compound; space group; method; result
ordered Ba0.5Ca0.5B6; Fm-3m; r2SCAN; "mean Bader basin volume (Ba) 21.3 Å³; mean Bader basin volume (Ca) 13.6 Å³; mean Bader basin volume (B) 9.5 Å³"
AuRh2Se4; Fd-3m; r2SCAN; "mean Bader basin volume (Au) 26.1 Å³; mean Bader basin volume (Rh) 15.7 Å³; mean Bader basin volume (Se) 22.2 Å³"
Nb6PtC4; Cmcm; r2SCAN; "mean Bader basin volume (Nb) 12.4 Å³; mean Bader basin volume (Pt) 23.4 Å³; mean Bader basin volume (C) 11.8 Å³"
Ag3AuS2; I4132; r2SCAN; "mean Bader basin volume (Ag) 17.9 Å³; mean Bader basin volume (Au) 21.0 Å³; mean Bader basin volume (S) 21.0 Å³"
CsCu2H3; Cmcm; r2SCAN; "mean Bader basin volume (Cs) 41.0 Å³; mean Bader basin volume (Cu) 16.5 Å³; mean Bader basin volume (H) 9.9 Å³"
Fr3AlH6; Fm-3m; r2SCAN; "mean Bader basin volume (Fr) 40.3 Å³; mean Bader basin volume (Al) 4.8 Å³; mean Bader basin volume (H) 13.4 Å³"
Ra2YAg5S6; C2/m; r2SCAN; "mean Bader basin volume (Ag) 20.1 Å³; mean Bader basin volume (Ra) 29.6 Å³; mean Bader basin volume (Y) 14.9 Å³; mean Bader basin volume (S) 26.9 Å³"
TiCuAuZn; F-43m; r2SCAN; "mean Bader basin volume (Ti) 10.0 Å³; mean Bader basin volume (Cu) 14.4 Å³; mean Bader basin volume (Au) 21.9 Å³; mean Bader basin volume (Zn) 12.6 Å³"
Y2BiPaO8; P2/m; r2SCAN; "mean Bader basin volume (Y) 11.9 Å³; mean Bader basin volume (Bi) 13.4 Å³; mean Bader basin volume (Pa) 14.9 Å³; mean Bader basin volume (O) 12.9 Å³"
La3B2N3; P2/m; r2SCAN; "mean Bader basin volume (La) 19.9 Å³; mean Bader basin volume (B) 9.6 Å³; mean Bader basin volume (N) 15.8 Å³"
VMn4Co10Ga5; R-3m; r2SCAN; "mean Bader basin volume (V) 9.4 Å³; mean Bader basin volume (Mn) 10.5 Å³; mean Bader basin volume (Co) 12.2 Å³; mean Bader basin volume (Ga) 11.8 Å³"
CaPd4In2Ga; R-3m; r2SCAN; "mean Bader basin volume (Ca) 12.8 Å³; mean Bader basin volume (Pd) 20.3 Å³; mean Bader basin volume (In) 18.6 Å³; mean Bader basin volume (Ga) 12.9 Å³"